{"compound": "clean Si(111)-2×2 with adatoms", "system": "band of the symmetric Si-H stretch of SiH3 bonded to Si (one mode per cell) at the reacting site after the step Si2H6(g) → Si2H5* + H* (at an adatom and the nearest rest atom (bare Si and bare Si)), A_cell = 1.5 nm²", "method": "PBEsol", "remark": "the product may have lower forms", "harmonic wavenumber [cm-1]": 2136}
{"compound": "InGaZnO₄ in the amorphous phase", "system": "O atom (bonded to 2 In, 1 Ga and 1 Zn; 3.02 Å from the defect) at an O vacancy holding one H (charge -1; as H on metal; the missing O was bonded to 1 Ga and 3 Zn; nearest metals Zn at 1.8 Å, Zn at 1.9 Å, Zn at 2.0 Å, Ga at 3.0 Å and In at 3.3 Å)", "method": "HSE06 on r2SCAN geometries", "remark": "such values missed their lab check; a learned potential made the glass; it may ionize in a larger cell; metals trap two of the electrons, and in HSE06 such forms are almost never as stable as charge +1", "¹⁷O quadrupole coupling C_Q (eQV_zz/h) [MHz]": -1.73}
{"compound": "Ir(111), with a quarter layer of O in fcc hollows (2×2)", "system": "Si atom (in ClHSi; bonded to H and Cl, and to O and Ir of the surface) of reacted SiH2Cl2 (split into ClHSi (on Ir and O), OH (with O from the slab, with no bond to the surface) and Cl (on Ir)), coverage 0.98 per nm²", "method": "RPBE ΔSCF on r2SCAN+rVV10 geometries", "remark": "not checked against measurements; other products may be lower", "Si 2p3/2 core-level shift relative to Si bonded to 2 H and 2 Cl in gas-phase SiH₂Cl₂ after adding the work function of the adsorbate-free surface [eV]": -2.81}
{"compound": "lone K atom on a substrate-free pristine 1T-HfSe₂ single layer", "system": "at the relaxed adatom position", "method": "r2SCAN+rVV10", "remark": "this method missed its lab check", "atom-to-midplane distance of the sheet [angstrom]": 3.87}